interstitial H near the interface of amorphous Al2O3 on β-Ga2O3(-201), 0.2 Å into the β-Ga2O3 from interface 1, bonded to 1 O at charge +1, bonded to 3 Al at charge -1 by HISS (remark: one site in one model; one charge is only metastable; includes a wider rearrangement of the stack; not converged with the cell's size; the same calculation in HSE06 missed its lab check) → (+1/0) CTL referenced to the VBM of β-Ga₂O₃ 6.62 eV
vacant oxygen site near the boundary between amorphous SiO₂ and the (-201) face of β-phase Ga₂O₃, 3.0 Å into β-Ga₂O₃ from interface 2, site bonded to 4 Ga by HSE06 (remark: one site in one model; a metastable level; this method missed its lab check) → (+1/0) CTL referenced to the VBM of β-Ga₂O₃ 2.68 eV, transition level below conduction band of β-Ga2O3 (+1/0) 1.52 eV, E(+1/0) − EV, with EV of amorphous SiO₂ 3.06 eV, depth of the (+1/0) defect level below the conduction band edge of amorphous SiO₂ 4.41 eV